With HSE12s, we obtain for an As atom occupying a Si lattice site (4-fold site) in Ca2Rh4AlSi3 in C222 (substituted fraction x = 1/9) a D(E) averaged from about 0.4 eV below to about 0.4 eV above E_F of 0.325 states/eV per atom. Calculations on a Pb atom occupying an In lattice site in La3InO6 in Cmc2_1 (substituted fraction x = 1/4) with DFT-r2SCAN yield a substitution energy E_sub of 2.15 eV. Calculations on S substituting for O (next to 1 Ga and 3 Sn) in CuSn2GaO4 in C2/m (1 in 16) with DFT-r2SCAN yield a unit cell dimension a of 12.23 Å, a length of lattice vector b of 3.298 Å, a cell parameter along the c axis of 6.197 Å, a mean dopant-site bond length (CN = 4) of 2.540 Å and an atomic volume change ΔΩ/Ω_0 of 6.922 %. With SCAN+rVV10, we obtain for a (001)-oriented surface of Ti2W2C3 in C2/m (10.3-Å-thick slab) (remark: doubtful: it includes the strain energy of another functional's geometry) a surface energy per unit area of 3.04 J m⁻². With DFT-PBEsol, we obtain for the (10-10) surface of Mg3RhAl3Si2 in P-62m (11.6 Å film) a theoretical energy gap of 0.00 eV. With N12, we obtain for a neutral H interstitial defect in YPt3Ni2 in P6/mmm (36 atoms per supercell, pure elements as reference) (remark: doubtful: it includes the strain energy of another functional's geometry) an energy of formation of 0.51 eV. With DFT-r2SCAN, we obtain for TaNiP in Pnma a unit cell dimension a of 6.082 Å, a length of lattice vector b of 3.560 Å and a cell parameter along the c axis of 7.061 Å. Calculations on Rh6CuAl5 in Cmmm with SOGGA yield a D(E) averaged from about 0.4 eV below to about 0.4 eV above E_F of 0.281 states/eV per atom. Calculations on a (001)-oriented surface of Au2Ag in I4/mmm (6.1-Å-thick slab) with r2SCAN+SOC (remark: doubtful) yield a workfunction of 5.01 eV. With r2SCAN+D3(BJ), we obtain for a sheet of Ge3As2P in C2/m (1 layer) a cleavage energy E_cl of 0.34 J m⁻². Calculations on Au2FeCoF12 in P-1 with PBEsol+DMFT yield a maximum PM-phase persistent d-shell moment of 4.757 μ_B and a max. instantaneous d moment of 4.782 μ_B. With evGW0@r2SCAN, we obtain for Al2SbP in P-4m2 a theoretical energy gap of 1.44 eV. With DFT-HSE06, we obtain for CoTeBr in C2/m a theoretical minimum direct band gap of 1.754 eV. With r2SCAN+rVV10, we obtain for the (010) surface of SrO2 in Immm (10.9 Å film) an ionization energy of 3.91 eV. With PBEsol+DMFT, we obtain for the (110) surface of Y2NiF8 in C2/m (5.5 Å film) a theoretical energy gap of 6.89 eV. Calculations on the (100) surface of AuAg2SiSe4 in I-42m (11.5 Å film) with DFT-HSE06 yield a conduction band minimum below the vacuum level of 5.91 eV. Calculations on Sc6Zr3SO2 in C2/m with DFT-r2SCAN yield an incompressibility of 90 GPa. Calculations on a (11-20)-oriented surface of Hf2PdNi3Al2 in P3m1 (10.2-Å-thick slab) with DFT-r2SCAN yield a mean nearest-neighbour distance of 2.474 Å, a distance between the top and bottom atomic planes of the slab of 8.337 Å and a minimum distance between any two atoms of 2.382 Å. With PET-OMat-S (machine-learned potential), we obtain for CsTl2NbSe4 in I-42m an average volume per atom of 36.3 Å3/atom. Calculations on the (11-20) surface of PtCuAl3 in P3m1 (6.3 Å film) with DFT-PBEsol yield a workfunction of 4.65 eV. Calculations on a (100)-oriented surface of SrMgPdSi2 in I-4m2 (8.5-Å-thick slab) with DFT-HSE06 yield a workfunction of 3.43 eV. With DFT-HSE06, we obtain for a Si atom occupying an In lattice site in Pd2ZnIn in P4/mmm (substituted fraction x = 1/8) a substitution energy E_sub of 0.42 eV. With PBEsol+DMFT, we obtain for In substituting for Sb in A15 V3Sb in Pm-3n (1 in 8) a maximum PM-phase persistent d-shell moment of 0.223 μ_B and a max. instantaneous d moment of 1.922 μ_B. With DFT-HSE06, we obtain for the (001) surface of MgBi2O6 in P42/mnm (9.8 Å film) a mean nearest-neighbour distance of 2.025 Å, a distance between the top and bottom atomic planes of the slab of 8.554 Å and a minimum distance between any two atoms of 1.947 Å. Calculations on a (110)-oriented surface of Ta3W2Mo in P4/mmm (4.5-Å-thick slab) with DFT-PBEsol yield a workfunction of 4.70 eV. Calculations on the (10-11) surface of ZrMn6Ge6 in P6/mmm (11.5 Å film) with DFT-r2SCAN (remark: doubtful) yield a workfunction of 4.51 eV. With PET-MAD-S 1.6 (machine-learned potential), we obtain for MgPb4S4Se in Imm2 an average volume per atom of 25.7 Å3/atom. Calculations on a slab cut parallel to the (100) plane of FeRh2Ge (thickness: approx. 8 Å, indexing: ordered cell, substitution: Mn for outermost Fe) with DFT-PBEsol yield a workfunction of 4.62 eV. Calculations on a Tl atom occupying a Pb lattice site in cotunnite (PbCl2) in Pnma (substituted fraction x = 1/8) with DFT-PBEsol yield a total spin moment m_s of the cell of 0.999 μ_B and a highest spin magnetic moment among all atomic sites of 0.247 μ_B. With optB86b-vdW, we obtain for a neutral W-on-Te antisite (site 1 of 3) in NbW3S5Te3 in P3m1 (36-atom cell, from the pure elements) (remark: doubtful: it includes the strain energy of another functional's geometry) an energy of formation of 3.89 eV. Calculations on the (001) surface of rock-salt ThN in Fm-3m (15.4 Å film) with HISS yield a theoretical energy gap of 0.00 eV. With DFT-r2SCAN, we obtain for CsK2AsO4 in I-42m an average volume per atom of 20.1 Å3/atom.